Calculated properties

Compound & Symmetry & System & Method & Remark & Result & expt. \\
\hline
TaTiMo2 & C2/m & - & HSE06 & - & atomic volume 16.2 Å³ per atom & - \\
CaSiN2 & I-42d & at 15 GPa & HISS & - & theoretical electronic band gap 6.31 eV & CaSiN2 (orthorhombic, Pbca) at ambient pressure: optical gap 4.16 eV (powder, diffuse reflection spectrum) \\
K2PbSnSb2 & P3m1 & - & r²SCAN & without LO-TO splitting & highest phonon wavenumber at q = 0 (without LO–TO splitting) 171 cm-1 & - \\
Sr2HgP2 & I4/mmm & - & PBEsol & - & lowest optical phonon frequency at Γ (imaginary shown as negative) 45.12 cm-1 & - \\
tetrataenite (NiFe) & - & uniaxial [100] strain of +1.5% & HSE06 & without LO-TO splitting & highest phonon wavenumber at q = 0 (without LO–TO splitting) 252 cm-1 & - \\
Cs2SrCdCl6 & No. 225 & - & PET-OMAD-S (machine-learned potential) & - & longitudinal wave velocity of the polycrystalline aggregate 3.480 km/s; transverse acoustic velocity vT in polycrystalline form 1.813 km/s; Debye temperature (elastic) 191.3 K & - \\
Al4BNAs4 & No. 160 & - & PBEsol & - & atomic volume 18.2 Å³ per atom & - \\
InSbS4 & No. 10 & - & rVV10 & - & Hill-averaged shear modulus GH 19.11 GPa; E_VRH 48.82 GPa; νH 0.277 & - \\